DFT results

| formula | system | method | Voronoi atomic spin population ρ [electrons] |
|---|---|---|---|
| zinc-blende gallium(III) phosphide | vacancy–S defect pair (v_Ga–S_P), charge 0, spin 1, about C3v symmetry, nucleus: Ga with 4 P at 2.34 to 2.37 Å, 2.34 Å from the atom with the most spin, mean of 3 alike | PBEsol on HSE06 geometries | 0.008 |